DFT results

Rh₃Sn₄, (100)-oriented slab, ~12 Å thick, outermost Rh replaced by Ni by HISS → vacuum work function 4.1 eV